Calculated properties

[HSE06@PBE] ferroelectric LiTaO3 [R3c], (11-20) surface, 10.3 Å film: electron affinity = 2.70 eV
[r2SCAN] WMoAl₁₀ [P312, trigonal], Vac_Al[0] (site 4 of 5), 36-atom cell: mean outward shift of the defect site's first shell of neighbours = -0.033 Å, largest shift of a host atom = 0.122 Å
[PBE] WMoO₆ [P4mm, tetragonal], F_O (next to 1 W), 1 in 24 (remark: doubtful): lattice constant c = 4.098 Å, mean distance from the doped site to its nearest neighbour = 1.936 Å
[MACE-MPA-0 (machine-learned potential)] Mg₂ZnSi₃N₆ [Cm, monoclinic], (010) face, 13.8 Å film: surface energy = 1.04 J/m²
[r2SCAN] CaCd₂As₂ [P-3m1, trigonal]: theoretical band gap = 0.87 eV
[PBE+D3(BJ)] Mo4S5Se3 [P3m1]: lattice constant a = 3.195 Å, lattice constant c = 24.63 Å
[PBE] Al₇BN₈ [P3m1, trigonal]: volume = 10.0 Å³ per atom
[PBEsol] InFe3O6 [R3], neutral Fe vacancy (site 2 of 3), 40-atom cell, from the pure elements: formation energy = 1.67 eV